r²SCAN+D3(BJ)-ATM run on rhombohedral Ir3 Sc4 in R-3m, no. 166, uniaxial strain ∥ [11-20]: +0.5% finished: density of states within about 0.2 eV of the Fermi level = 0.583 states/eV per atom
mBEEF run on monoclinic Au1 P2 Si4 in C2/m, no. 12 finished: density of states within about 0.2 eV of the Fermi level = 0.252 states/eV per atom
HSE06 run on tetragonal Al3 Ni1 Pt2 in P-4m2, no. 115, 8 GPa finished: density of states within about 0.2 eV of the Fermi level = 0.338 states/eV per atom
r2SCAN run on tetragonal Ca2 N5 Zr2 in P4/mmm, no. 123 finished: density of states within about 0.2 eV of the Fermi level = 0.484 states/eV per atom